[r2SCAN+rVV10] Ti2Pt2PbSn (211) surface in P-4m2 (remark: may be polar): surface energy = 2.0 J/m^2
[r²SCAN] Zr2RhPt7 (151) surface in Cmmm: surface energy = 1.9 J/m^2
[r²SCAN] Na2S2O7 in P-1, (010) surface: surface energy = 0.2 J/m^2
[r²SCAN] orthorhombic Cu3AsS4 (120) surface: surface energy = 0.3 J/m^2
[r²SCAN] Ag8InAl6TcF32 (201) surface in P-1 (remark: perhaps lowered by a distortion): surface energy = 0.5 J/m^2
[r²SCAN] Ba2SrUO6 (110) surface in Fm-3m (remark: perhaps lowered by a distortion): surface energy = 0.8 J/m^2
[r2SCAN+rVV10] RaNbO3 (211) surface in Pm-3m: surface energy = 1.6 J/m^2
[r²SCAN] Sc3HfOs8 (11-21) surface in P3m1: surface energy = 2.9 J/m^2
[r²SCAN] Sr2La3Ge3 (0001) surface in P6_3/mcm: surface energy = 0.6 J/m^2
[r²SCAN] BaAg2SiO4 (001) surface in I222: surface energy = 0.6 J/m^2
[r²SCAN] ScCo2RuB2 (010) surface in Cmmm: surface energy = 2.3 J/m^2
[r²SCAN] Ag2HgSiO4 (100) surface in Fmm2: surface energy = 0.5 J/m^2